DFT results

Within MS0, Sc$_3$InGa$_2$Al$_4$N$_{10}$ [C2, #5] is found to have an average electron effective mass of 0.34 mₑ.